Calculated properties

formula & symmetry & case & functional & computed band-gap energy [eV] & experimental value \\
\hline
Hf$_{2}$Cr$_{3}$Pt & R$\bar{3}$m, no. 166 & - & HSE06 & 0.00 & - \\
ScAgGa & P$\bar{6}$m2, no. 187 & - & AM05 & 0.00 & - \\
Sn$_{4}$Si$_{3}$Ge & Cm, no. 8 & - & HSE06 & 0.43 & - \\
2H-stannic sulfide & P$\bar{3}$m1, no. 164 & shear strain of +0.75% between the [1$\bar{1}$00] and [0001] directions & LDA & 1.06 & unstrained SnS2 (hexagonal, P-3m1): band gap 2.22 eV (300 K) \\
MgCdZnO$_{3}$ & P$\bar{3}$m1, no. 164 & ε = -3% along [0001], all other strain components zero & HSE06 & 2.85 & - \\
Ca$_{4}$TeO$_{3}$ & Pm$\bar{3}$m, no. 221 & - & PBEsol0 & 4.17 & - \\
Al$_{7}$P$_{4}$Sb$_{3}$ & R3m, no. 160 & - & HISS & 1.03 & - \\
Sr$_{2}$Cr$_{3}$As$_{2}$O$_{2}$ & I$\bar{4}$m2, no. 119 & pressurized to 12 GPa & PBEsol+SOC & 0.00 & - \\